Compound, Symmetry, Functional, Result
Lu2SnS4, Fd-3m, DFT-r2SCAN, average volume per atom 26.2 Å³/atom
KMnBr3, Pnma, DFT-r2SCAN, formation enthalpy -1.54 eV/atom
CrTc, Pm-3m, DFT-r2SCAN, net magnetization 0.44 μ_B/atom
Y3Co2B2N3, I4/mmm, DFT-r2SCAN, site magnetic moment (max.) 0.12 μB; net magnetization 0.02 T; absolute DOS spin polarization at E_F 26 %; energy of the lowest non-ferromagnetic order relative to the ferromagnetic state 1 meV per magnetic atom